Simulation summary

A surface Hf atom (bonded to 4 O and 2 F, and to Br of the adsorbate; 1.1 Å below the adsorbate-free surface's top heavy atom) beside intact adsorbed HBr on fluorinated monoclinic HfO2(001), with 7.6 bridging F per nm² (coverage 0.95 per nm²) was studied in r2SCAN ΔSCF on r2SCAN+rVV10 geometries (remark: its lab check passed, but had no case like this; one of several forms of this termination; the surface is metastable, as it has a lower form; its calibration, in a metal, may not carry over; at best metastable, as a reacted form is lower; less sure for a transition metal in a compound), where its Hf 4f7/2 BE (vs. E_vac of the adsorbate-free surface, one-point calibration to experiment) equals 22.76 eV.